Computed values

Q: What does HSE06 give for the (010) facet of GeTe2Y3 (C2/m, no. 12) (film 12.7 angstroms in thickness)?
A: The density of states within about 0.2 eV of the Fermi level is 0.437 states/eV per atom.

Q: What does PBEsol give for a cobalt substitutional on palladium (Co_Pd) in IPdTe (P4_2/mmc, no. 131) (sublattice concentration 1/8)?
A: The density of states within about 0.4 eV of the Fermi level is 0.346 states/eV per atom.

Q: What does LDA give for a sheet of 1T-NbTe2 (P-3m1) (1 layer)?
A: The density of states within about 0.2 eV of the Fermi level is 0.754 states/eV per atom.

Task: estimate the PBEsol result for the (010) surface of Sr3Al2Si2 (Immm) (7.1 Å film).
Answer: work function 3.31 eV

Q: What does HSE06 give for a neutral Al interstitial in Al2AsSb (Pm) (24-atom cell)?
A: The calculated gap between filled and empty levels is 0.000 eV.

Task: estimate the HSE06 result for the (110) facet of copper germanium selenide (Cu2GeSe3) (Cmc2_1, no. 36) (film 11.7 angstroms in thickness).
Answer: surface energy 0.28 J/m²

Q: What does LDA+U give for a chromium substitutional on niobium (Cr_Nb) in Ba3Nb2O9Sr (P-3m1, no. 164) (sublattice concentration 1/4)?
A: The calculated widest gap near the Fermi level is 0.879 eV and the calculated gap between filled and empty levels is 0.879 eV.

Q: What does r²SCAN give for the (10-10) facet of CuMgP (P-62m, no. 189) (film 10.9 angstroms in thickness)?
A: The surface energy is 1.12 J/m².

Q: What does vdW-DF3-opt2 give for AgCu (P4/nmm, no. 129)?
A: The density of states within about 0.2 eV of the Fermi level is 0.295 states/eV per atom.

Q: What does r²SCAN give for the (101) facet of Ag3Pt2 (I4/mmm, no. 139) (film 8.3 angstroms in thickness)?
A: The density of states within about 0.2 eV of the Fermi level is 0.490 states/eV per atom.

Task: estimate the LDA result for a (001) film of MnGaSn (about 12 Å thick, with In for the outermost Sn).
Answer: net magnetic moment 0.74 μB per atom

Q: What does HSEsol give for an aluminum substitutional on platinum (Al_Pt) in In2Pt (Fm-3m, no. 225) (sublattice concentration 1/8)?
A: The density of states within about 0.4 eV of the Fermi level is 0.320 states/eV per atom.

Task: estimate the r²SCAN result for MgLa2InN (P4/mmm).
Answer: lattice constant a 5.166 Å and lattice constant c 4.504 Å

Q: What does PET-OMat-S (machine-learned potential) give for a molybdenum substitutional on tungsten (Mo_W) (10-fold site) in Al4W (Cm, no. 8) (sublattice concentration 1/6)?
A: The substitution energy is -0.54 eV.

Q: What does LDA give for neutral interstitial hydrogen (H_i) in AgGaSc (P31m, no. 157) (27-atom host supercell)?
A: The density of states within about 0.4 eV of the Fermi level is 0.491 states/eV per atom.

Q: What does LAK give for the (110) facet of niobium mononitride (NbN) (I4_1md, no. 109) (film 5.1 angstroms in thickness)?
A: The ionization potential is 3.05 eV.

Task: estimate the r²SCAN result for Hf2MnRh (P4/mmm, no. 123).
Answer: lowest optical phonon at the zone centre (negative if imaginary) 85.52 cm⁻¹

Q: What does HSE03 give for the (100) surface of TlIn4I5 (Immm) (7.2 Å film)?
A: The calculated band gap is 1.61 eV.

Task: estimate the r²SCAN result for the (11-20) surface of Sn2Ge3SeTe4 (R3m) (6.5 Å film) (remark: doubtful: the cell's symmetry or starting geometry may have kept it from a lower structure).
Answer: surface energy 0.35 J/m²

Task: estimate the r²SCAN result for the (11-20) facet of CSc2Se (R3m, no. 160) (film 5.6 angstroms in thickness).
Answer: ionization potential 3.67 eV

Q: What does HSE06 give for AlBa2OSr (P4/mmm, no. 123)?
A: The elastic constant C33 is 67.98 GPa, the elastic constant C44 is 28.39 GPa, the Poisson's ratio (Hill average) is 0.239, the longitudinal speed of sound in a polycrystal is 3.880 km/s, the transverse speed of sound in a polycrystal is 2.271 km/s and the elastic Debye temperature is 238.3 K.

Task: estimate the HSE06 result for a (110) film of TaAuAg (about 8 Å thick, with Cd for the outermost Ag).
Answer: calculated band gap 0.00 eV

Q: What does LDA give for B2F8V (C2/m, no. 12)?
A: The calculated widest gap near the Fermi level is 4.869 eV and the calculated gap between filled and empty levels is 1.213 eV.

Task: estimate the LDA result for a 2D form of Pb5Se6Sn (Amm2, no. 38) (1 monolayer).
Answer: calculated smallest direct gap 1.183 eV